crystal  case  theory  remark  result
amorphous InGaZnO4 with 6.9 OH per nm²  band of the bend of OH bonded to Ga (one mode per cell) at the reacting site before the step O-H* + SiH3(NiPr2) → O-SiH3* + HNiPr2, 1.2 nm² cell  PBEsol  not checked against measurements; one small patch, and a learned potential made the glass; rough, from few k-points  infrared intensity per cell, sum of the two in-plane polarizations 94 km/mol
amorphous HfO₂ with 6.7 OH/nm²  band of the O-H stretch of OH bonded to two Hf (one mode per cell) at the reacting site before the step O-H* + HfCl4 → O-HfCl3* + HCl, 1.2 nm² surface cell  rev-vdW-DF2  not checked against measurements; one small patch, and a learned potential made the glass  infrared band strength per cell for out-of-plane polarisation 39 km/mol
β-Si3N4(0001) with 6.0 NH2 and 6.0 NH per nm²  band of the wag of NH2 bonded to Hf and Si (one mode per cell) at the reacting site before the step N-Hf(NH2)(NMe2)2* + NH3 → N-Hf(NH2)2(NMe2)* + HNMe2 (earlier: Hf(NMe2)4 binds at N-H and loses NMe2 as HNMe2, then NH3 replaces the grafted group's NMe2 with NH2, releasing HNMe2), 1.5 nm² cell  rev-vdW-DF2  not checked against measurements  infrared band strength per cell for out-of-plane polarisation 31 km/mol
hydroxylated α-Al2O3(0001), with 15.3 bridging OH per nm²  band of the Mo-F stretch of F bonded to Mo (the lower in wavenumber of 2 such; one mode per cell) at the reacting site after the step O-H* + MoF6 → O-MoF5* + HF, 1.4 nm² cell  PBEsol  not checked against measurements; the product may have lower forms; less sure, as it couples to atoms that were held; rough, from few k-points  infrared intensity per cell, sum of the two in-plane polarizations 70 km/mol
bare Ir(111)  band of the antisymmetric C-H stretch of CH2 bonded to C and Ir (one mode per cell) at the reacting site before the step Et* + H* → C2H6 (earlier: C2H6 dissociates at a bond to H), 1.0 nm² cell  rev-vdW-DF2  not checked against measurements  infrared band strength per cell for out-of-plane polarisation 0.1 km/mol
Mo(110) with no preadsorbed species  band of the antisymmetric deformation of CH3 bonded to N (the lower in wavenumber of 2 such; 2 modes per cell) at the reacting site before the step NMe2* → MeN=CH2* + H* (earlier: NMe2 is adsorbed alone), 1.1 nm² surface cell  rev-vdW-DF2  not checked against measurements  infrared band strength per cell for out-of-plane polarisation 0.0 km/mol
otherwise H-covered Si(001)-2×1  band of the bend of SiH bonded to Cl and two Si (the higher in wavenumber of 2 such; one mode per cell) at the reacting site before the step Cl* + H* → HCl(g) (with both atoms from the first of two neighbouring top atoms that aren't dimerised (SiH-Cl and GeH-H); each site atom also has an outer H), 2.4 nm² cell  r2SCAN+rVV10  not checked against measurements  infrared band strength per cell for out-of-plane polarisation 16 km/mol
SiO₂(101) (α-cristobalite, 4.9 single silanols/nm²)  band of the Si-O stretch of OH bonded to Hf and Si (mixed with the torsion of OH bonded to Si; 2 modes per cell) at the reacting site before the step Hf-O-H* + SiCl4 → Hf-O-SiCl3* + HCl (earlier: HfCl4 binds at O-H and loses Cl as HCl, then H2O replaces the grafted group's Cl with OH, releasing HCl (three times)), 1.6 nm² surface cell  PBEsol  not checked against measurements  infrared band strength per cell for out-of-plane polarisation 55 km/mol